Computed values

crystal, space group, system, method, remark, result, expt.
Mn3NbZn8, P3m1, at 5 GPa, vdW-DF2, -, theoretical band gap 0.00 eV, -
B2 RhAl, #221, +1.5% biaxial strain parallel to (001), PBEsol, -, cell volume per atom 13.5 Å³ per atom, -
WMo2S5Te, #156, -, rev-vdW-DF2, -, lattice parameter a 3.228 Å; lattice constant c 18.86 Å; mass density 6.473 g cm⁻³; mean nearest-neighbour (NN) spacing 2.452 Å, -
V2ReS3Se3, #8, using the Mo2ReS3Se3 cell parameters, r²SCAN+D3(BJ), -, highest spin moment of any atom 0.744 Bohr magnetons, -
Cu3AsS3Se, Amm2, -, PET-OMat-S (machine-learned potential), -, cell volume per atom 19.4 Å³ per atom, -
SrHOCl, #12, -, optB88-vdW, -, cell volume per atom 18.6 Å³ per atom, -
FePdCu2 intermetallic, #119, -, LDA, -, "E_MCA/V (easy axis positive) -0.207 MJ/m³; M_orb for the most magnetic atomic species 0.088 Bohr magnetons; isotropic Poisson ratio (VRH) 0.353; polycrystalline longitudinal sound velocity 5.339 km/s; speed of sound (shear waves, polycrystal) 2.547 km/s; θ_D from the mean sound velocity 374.0 K", -
LiC2S2, C2/m, -, PBEsol, without LO-TO splitting, highest phonon wavenumber at q = 0 (without LO–TO splitting) 1480 cm⁻¹, -
Ti4MnMoNi2, P4/mmm, -, HSE06, -, enthalpy of formation -0.12 eV/atom, -
CoPtPd2Si5 (cobalt platinum palladium silicide), #156, -3% uniaxial strain parallel to [0001], HSE06, -, cell volume per atom 15.0 Å³ per atom, -
B6As, R-3m, +2.25% shear strain between [0001] and [11-20], HSE06@PBE, -, theoretical band gap 3.27 eV, unstrained B6As (R-3m): band gap 3.47 eV
Ca6Mg2N, Fm-3m, -, HSE06, -, enthalpy of formation -0.29 eV/atom, -
AlGaSe2Te, #160, under 8 GPa, rev-vdW-DF2, -, DOS near E_F (about ±0.2 eV) 0.251 states/eV per atom, -
NbSn2, P6422, -, r²SCAN, -, mass density 8.829 g cm⁻³; mean nearest-neighbour (NN) spacing 2.926 Å; lattice parameter a 5.376 Å; lattice constant c 7.447 Å; min. NN distance for Sn 2.926 Å, NbSn2 (Fddd): density 8.08 g/cm³
Ru3WGe4 (ruthenium tungsten germanide), #146, -, PET-OMat-S (machine-learned potential), -, cell volume per atom 15.0 Å³ per atom, -
Mg2ScTaO6 (magnesium scandium tantalum oxide), #146, -, RPA@r²SCAN, -, enthalpy of formation -3.28 eV/atom, -
Zr3NbAl2C2, P3m1, -, LDA, -, DOS near E_F (about ±0.2 eV) 0.386 states/eV per atom, -
Mg3Hg5S7Se, #156, -, PET-OMat-S (machine-learned potential), -, enthalpy of formation -0.61 eV/atom, -
CdAlInS2Te2, #5, -, AM05, doubtful: it includes the strain energy of another functional's geometry, enthalpy of formation -0.53 eV/atom, -
SrCF, #12, -4.5% biaxial strain parallel to (001), SCAN+rVV10, -, m_e* 0.86 m0, -
Mg4Pd3Cd intermetallic, #166, using the Mg4Pd3Zn cell parameters, r²SCAN, -, mean nearest-neighbour (NN) spacing 2.691 Å; average Cd-site bond length (14 nearest neighbors) 2.957 Å, -
Rb3CoH6 (rubidium cobalt hydride), #225, -, r²SCAN, -, enthalpy of formation -0.28 eV/atom, -
Cd4AsSe2I, Aem2, -, revTPSS, doubtful: it includes the strain energy of another functional's geometry, enthalpy of formation -0.37 eV/atom, -
Y4IrO3 (yttrium iridium oxide), #65, -, SevenNet-0 (machine-learned potential), -, enthalpy of formation -2.18 eV/atom, -
La3FeAl2O9 (lanthanum iron aluminum oxide), #65, +0.8% uniaxial strain parallel to [010], PET-OMat-S (machine-learned potential), -, E_strained − E_unstrained 0.613 meV atom⁻¹; uniaxial normal stress (compression negative) 2.176 GPa, -
MoBr4, C2/m, -, r²SCAN, -, magnetic moment per atom 0.20 Bohr magnetons per atom, -
Mg4SiGe3P2As6, #1, +1.5% uniaxial strain parallel to [001], PBEsol, -, m_e* 0.15 m0, -
C13H12N2O2, #2, -, GW (G0W0 from r²SCAN), -, theoretical minimum direct band gap 5.279 eV, -
K4Pt2Te3Se, #8, +0.8% biaxial strain parallel to (100), MACE-MPA-0 (machine-learned potential), -, cell volume per atom 32.6 Å³ per atom, -
TaPd7 intermetallic, #139, -, SevenNet-0 (machine-learned potential), -, lowest zone-center optical phonon frequency (negative if imaginary) 61.34 cm⁻¹, -
C18H16N2O4, P-1, at 1.5 GPa, PBEsol+D3(BJ), doubtful, m_e* 2.81 m0, -
HfRh6Au2 intermetallic, #71, -, LDA, -, DOS near E_F (about ±0.2 eV) 1.281 states/eV per atom, -